With DFT (r2SCAN), we obtain for Ta in Im-3m (in biaxial tension in (100), equal strains in the plane, free along its normal) a separation r(Ta–Ta) of the neighboring atoms pulled apart most when biaxially strained by 4% of 3.435 angstrom, a separation r(Ta–Ta) of the neighboring atoms pulled apart most when biaxially strained by 5% of 3.468 angstrom, a separation r(Ta–Ta) of the neighboring atoms pulled apart most when biaxially strained by 6% of 3.501 angstrom, a separation r(Ta–Ta) of the neighboring atoms pulled apart most when biaxially strained by 8% of 3.567 angstrom, a separation r(Ta–Ta) of the neighboring atoms pulled apart most when biaxially strained by 10% of 3.633 angstrom and a separation r(Ta–Ta) of the neighboring atoms pulled apart most when biaxially strained by 12% of 3.699 angstrom.

With PBE0-D3(BJ)//ωB97X-D3(BJ), we obtain for gaseous In(NEtMe)3 (name: tris(ethylmethylamido)indium) (remark: not checked against measurements) a vertical IP of 6.88 eV, an adiabatic ionization potential of 6.59 eV, an AEA of 0.88 eV and an anion VDE of 1.60 eV.

With PBE0-D3(BJ)//ωB97X-D3(BJ), we obtain for the gas-phase DEA pathway of Mo(C2H4)(CO)3 with Mo(C2H4)(CO)2⁻ as the ionic fragment and CO as the neutral fragment (remark: not checked against measurements) a minimum energy thermochemically required for the reaction at 0 K of 0.98 eV.

With ωB97M-V//PBE0-D3(BJ), we obtain for the gas-phase reaction BBr3 + HF → BFBr2 + HBr a ΔrH(298 K) of -71.8 kJ/mol, a free energy change ΔG for the reaction at 298 K, 1 bar of -75 kJ/mol, a free energy change ΔG for the reaction at 500 K, 1 bar of -78 kJ/mol and a free energy change ΔG for the reaction at 700 K, 1 bar of -80 kJ/mol.

Calculations on CH3 adsorbed on Al-terminated θ-CuAl2(001) precovered with 2.2 acac per nm² (1.83 nm² cell, acac: acetylacetonate) with RPBE//rev-vdW-DF2 (remark: the same calculation in rev-vdW-DF2 missed its lab check on clean surfaces; the surface itself rearranges; the layer rearranges into a higher form than its reference, and a lower one may exist; the layer has a lower arrangement that the search missed; the clean surface's cell may differ in width) yield a weakening of adsorption relative to the clean surface (positive if weaker) of 0.66 eV.

Calculations on Rh-for-W substitution in a freestanding 2H-phase WS2 monolayer with rev-vdW-DF2 (remark: such values missed their lab check) yield a (2+/+) defect level above the top of the valence band of -0.67 eV, a (2+/+) defect level below the bottom of the conduction band of 2.53 eV, a Fermi-level position of the +2/+1 charge-state transition, with the vacuum level as zero of -6.60 eV, a (+/0) defect level above the top of the valence band of 0.39 eV, a (+/0) defect level below the bottom of the conduction band of 1.47 eV and a Fermi-level position of the +1/0 charge-state transition, with the vacuum level as zero of -5.54 eV.

With HSE06 (relaxed in HSE06), we obtain for interstitial O in a non-crystalline In-Ga-Zn mixed oxide (In:Ga:Zn = 1:1:2 by moles of metal) (at a site where it rests at charge 0 as a peroxide ion, with O bonded to Ga at 1.89 Å, Ga at 1.97 Å, and O bonded to Zn at 2.10 Å, In at 2.14 Å) (remark: a learned potential made the glass; not checked against measurements, and a related check on crystals missed; the RPA puts such levels lower in energy; one site in one model; includes a lasting rearrangement of the glass) a (0/2-) defect level below the bottom of the conduction band of 1.12 eV.

Calculations on e + Ta(GeH3)Cl4 → Cl + Ta(GeH3)Cl3+ + 2e (dissociative ionization, gas phase) with ωB97M-V//ωB97X-D3(BJ) (remark: not checked against measurements) yield a minimum energy thermochemically required for the reaction at 0 K of 10.96 eV.

Calculations on perovskite SrTiO3 with 1 Sr replaced by La and 1 Ti by Al in a supercell of 4 formula units (lowest arrangement found, (110) film at -2% biaxial strain, space group Pm, pseudocubic axes a ≤ b) with DFT (LDA) (remark: not checked against measurements; for one orientation of the dopants; the cell is polar, so this may be a frozen ferroelectric's response; omits the quantum motion that keeps real SrTiO3 non-polar; includes local shifts around the defects) yield an ionic dipole moment per unit volume from formal charges of 1.5 μC/cm2.

With PBEsol + harmonic transition-state theory on rescaled r2SCAN geometries and vibrations, we obtain for H_i migration in trimolybdenum silicide in Pm-3n (no tunneling) (remark: not checked against measurements) a common logarithm of the diffusion constant in m² s⁻¹ at 100 °C of -10.1, a common logarithm of the diffusion constant in m² s⁻¹ at 400 °C of -8.5, a common logarithm of the diffusion constant in m² s⁻¹ at 800 °C of -7.9, an effective activation energy of diffusivity, −k_B d(ln D)/d(1/T), at 400 °C of 0.24 eV and a log₁₀ of the diffusivity prefactor in m²/s at 400 °C of -6.7.

With scalar-relativistic CCSD(T), we obtain for an isolated system of one neutral boron atom and one neutral tellurium atom (lowest electronic state found, relative to the separate atoms) (remark: not checked against measurements) an E_int at R = 0.45 Å of 774.3 eV, an E_int at R = 0.5 Å of 583.4 eV, an E_int at R = 0.6 Å of 337.4 eV, an E_int at R = 0.7 Å of 201.9 eV, an E_int at R = 0.8 Å of 126.0 eV and an E_int at R = 0.9 Å of 81.23 eV.

Calculations on phosphorus replacing arsenic at the intrinsic stacking fault on the (111) plane in aluminum arsenide in F-43m (charge 0) with DFT (r2SCAN) yield a phosphorus Bader net charge at the nearest site to the fault plane of -2.21 e, a nearest-neighbour distance of P at the site closest to the fault plane of 2.398 angstrom, a Bader charge on P in the bulk-like region far from the fault of -2.20 e, a shortest interatomic distance to P at a site far from the fault of 2.397 angstrom and a ΔV_rel at a site remote from the fault plane of -5.0 Å³.

Calculations on an O atom (bonded to 2 In and 2 Zn; 3.31 Å from the defect) at an O vacancy (charge +2; the missing O was bonded to 2 In and 1 Zn; nearest metals In at 2.1 Å, In at 2.4 Å, Zn at 2.7 Å, Ga at 3.1 Å and Zn at 3.4 Å) in amorphous multicomponent oxide with In, Ga and Zn cations in a mole ratio of 2:1:2 with LAK on r2SCAN geometries (remark: such values missed their lab check; a learned potential made the glass) yield an electric quadrupole coupling constant C_Q of the O-17 nucleus of -4.21 MHz.

With PBE0-D3(BJ)//ωB97X-D3(BJ), we obtain for the gas-phase ion-pair formation e⁻ + MoMeF4 → MoMeF3⁺ + F⁻ + e⁻ (remark: not checked against measurements) a minimum energy thermochemically required for the reaction at 0 K of 9.52 eV.

Calculations on w-Al0.75Sc0.25N:Ga with Ga at 8.33% of cation sites ((0001) film at 0% biaxial strain, one quasi-random Al32Sc12Ga4N48 cell) with DFT (r2SCAN) (remark: not checked against measurements) yield a longitudinal acoustic velocity along c (open circuit) of 9.09 km/s.

Calculations on the reaction MoCl5 → MoCl4* + Cl* at a full inhibitor layer of methanesulfonic acid (bound by MeSO3H → CH3SO3* + ½ H2; 6.1 per nm²) on clean W(110) surface (1.48 nm² cell, gas at 10 Pa) with transition-state theory on optB88-vdW//r2SCAN+rVV10 (remark: not checked against measurements; each molecule is taken to wait as the bound ion; from a constrained structure, not a true saddle; the adsorbed precursor is ionized, so this holds only at about one per cell; the final products' energy is unknown; with estimated vibrations) yield a lg(r_net / s⁻¹) per site, competing pathways excluded, T = 250 °C of -33.2, a lg(r_net / s⁻¹) per site, competing pathways excluded, T = 400 °C of -23.5 and a lg(r_net / s⁻¹) per site, competing pathways excluded, T = 550 °C of -19.2.